Li₄O₅Te(010) (space group P-1) | r2SCAN meta-GGA (remark: may be polar) | surface energy: 1.11 J m⁻²
AlGa₂Ni₅(010) (space group Cmmm), non-spin-polarized | r2SCAN meta-GGA | surface energy: 2.02 J m⁻²
Ge₈IrPd₂₁Te₆(001) (space group Cm) | r2SCAN meta-GGA | surface energy: 0.33 J m⁻²
Co5Ge (space group P-62m), (11-21) surface | r2SCAN meta-GGA | surface energy: 1.99 J m⁻²
La₃O₁₄Si₄Y(011) (space group P1) | r2SCAN meta-GGA | surface energy: 1.02 J m⁻²
PtTl (space group P6/mmm), (10-13) surface | r²SCAN+rVV10 | surface energy: 0.97 J m⁻²
N₃₅Ti₂₉(001) (space group I4/m) | r2SCAN meta-GGA | surface energy: 1.32 J m⁻²
Ag₄LuS₈Sc₃(10-10) (space group P3m1) | r2SCAN meta-GGA | surface energy: 0.60 J m⁻²
HfTi4N5 (space group R-3m), (01-15) surface | r2SCAN meta-GGA | surface energy: 1.90 J m⁻²
Ag13Cu4Te3I15 (space group Pmm2), (110) surface | r²SCAN+rVV10 | surface energy: 0.24 J m⁻²
ZrNi4Cd (space group F-43m), (311) surface, no spin | r2SCAN meta-GGA | surface energy: 2.14 J m⁻²
Na2Mo2O7 (space group C2/m), (110) surface | r2SCAN meta-GGA | surface energy: 0.26 J m⁻²
Ca₇Cu₈O₁₆Pb(112) (space group P4/mmm) | r2SCAN meta-GGA | surface energy: 1.22 J m⁻²
C₅N₁₅Si₄Zr₁₆(10-12) (space group P3m1) | r2SCAN meta-GGA (remark: perhaps lowered by a distortion) | surface energy: 2.41 J m⁻²
Tl2WO4 (space group C2/m), (201) surface | r²SCAN+rVV10 | surface energy: 0.33 J m⁻²
Ni2Rh2As5 (space group P-6m2), (10-10) surface, no spin | r2SCAN meta-GGA | surface energy: 0.89 J m⁻²